DFT results

| Compound | Space group | Case | Method | Remark | Isotropic ⁶⁹Ga hyperfine coupling a [MHz] | Axial ⁶⁹Ga hyperfine coupling b (A∥ = a + 2b) [MHz] |
|---|---|---|---|---|---|---|
| wurtzite gallium nitride | P6₃mc, no. 186 | O–Mn complex (O_N–Mn_Ga), charge +1, spin 2, about Cs symmetry, nucleus: Ga with 4 N at 1.94 to 1.95 Å, 3.11 Å from the atom with the most spin, mean of 2 alike | r2SCAN on HSE06 geometries | the isotropic part lacks core polarization; in a test radical the isotropic part was over 25% off the all-electron value | 16.4 | 1.09 |
| β-gallium(III) oxide | - | Mg–C complex (Mg_Ga–C_O), charge +2, spin 1/2, on the O site with 3 Ga at a mean 1.91 Å and the Ga site with 6 O at a mean 2.00 Å, about C1 symmetry, nucleus: Ga with 3 O at 1.81 to 1.86 Å and 1 C at 2.01 Å, 2.01 Å from the atom with the most spin | PBEsol on HSE06 geometries | the isotropic part lacks core polarization | 91.4 | 15.1 |